DFT results

crystal; symmetry; case; functional; energy relative to the unstrained cell [meV/atom]; shear stress [GPa]
BN; F-43m; +4.5% shear strain between [110] and [001]; PBEsol; 16.92; 20.49